Simulation summary

At the PBEsol ΔSCF on r2SCAN geometries level, F on O's site in cubic Y2O3 (space group Ia-3) (charge -1, atom: Y with 5 O at 2.25 to 2.35 Å and 1 F at 2.32 Å, 2.2 Å from the defect) (remark: such values missed their lab check, which had only other elements) shows an Y 3d binding energy shift with respect to the corresponding site in the pristine bulk of -0.42 eV and a ΔE_B(Y 3d) relative to the perfect-crystal Y site average of -0.45 eV.